| Crystal | Theory | Remark | Result |
|---|---|---|---|
| isolated Ru adatom on Mo(110) with 25% Cr in the top layer | RPBE | not checked against measurements; the added element's arrangement is assumed | E_a for hopping along the fast-diffusion direction 0.861 eV; surface exchange barrier 1.939 eV |
| single silver adatom on one pseudomorphic layer of Ag on Ru(0001) | RPBE | not checked against measurements; the added element's arrangement is assumed | E_a for hopping along the fast-diffusion direction 0.024 eV |
| a single Mo adatom on Cu(111) with Ti in a quarter of its top layer | RPBE | not checked against measurements; the added element's arrangement is assumed | E_a for hopping along the fast-diffusion direction 0.368 eV; surface exchange barrier 0.693 eV |
| isolated Cu adatom on Co(0001) with 25% In in the top layer | RPBE | not checked against measurements; the added element's arrangement is assumed | E_a for hopping along the fast-diffusion direction 0.478 eV |